Compound	Symmetry	System	experimental value	Method	Result
Ca2P	R-3m	(11-20) surface, 10.4 Å film	-	DFT-PBEsol	density of electronic states g(E) within roughly 0.2 eV on either side of the Fermi level 0.423 states/eV per atom
La8O4Se3S5	P1, triclinic	-	-	hybrid DFT (HSE06)	computed energy band gap 3.09 eV
(001)-oriented epsilon-cobalt monosilicide surface	-	8.8 Å slab	CoSi (P213): work function = 4.87 eV (polycrystal)	DFT-PBEsol	work function 4.60 eV
IrCo3GeSi3	R3	-	-	DFT-PBE	unit-cell parameter a 6.453 angstrom; c 8.007 angstrom